Q: What does GGA-PBE give for the HP3-SiS2(110) surface (13.6-Å-thick slab)?
A: The electron affinity χ is 4.28 eV.